{"formula": "B6P", "sg": "R-3m", "xc": "WC", "mh* (harmonic average over directions) [m0]": 0.717}